Simulation summary

1. TiRuNiAl in F-43m, copper substitutional on nickel, 1 of 8 replaced: r2SCAN density of states N(E) averaged over approximately E_F ± 0.4 eV 0.636 states/eV per atom
2. KCuO2, (100)-oriented film, roughly 9 Å in thickness, outermost K sites occupied by Cs: r2SCAN ionization potential (IP) 3.36 eV
3. ScGeNbO6 in P42nm: r2SCAN+rVV10 ΔH_f -2.85 eV per atom
4. Nb3AlC in Cmcm, neutral carbon vacancy, 30-atom supercell, referenced to the pure elements: PBEsol formation enthalpy 2.62 eV
5. Ge5SiC in Imm2: PBEsol density of states N(E) averaged over approximately E_F ± 0.4 eV 0.122 states/eV per atom, shear modulus (VRH average) 54.45 GPa, polycrystalline Young's modulus (Hill) 135.7 GPa, isotropic Poisson ratio (VRH) 0.246, empirically estimated Vickers hardness 8.222 GPa
6. Ca3Hf2TaN6 (100) in C2/m, 13.9 Å thin film: PET-OMat-S (machine-learned potential) surface energy σ 0.91 J m-2
7. LiLa2FeO6 in R-3, phosphorus substitutional on iron, 1 of 4 replaced: PBEsol (remark: not the ground state) energy of substitution -3.76 eV
8. ordered Hg0.6Zn0.4Te in C2, silver substitutional on mercury (site 2 of 2), 1 of 9 replaced: LDA (remark: doubtful: it includes the strain energy of another functional's geometry) energy of substitution 0.61 eV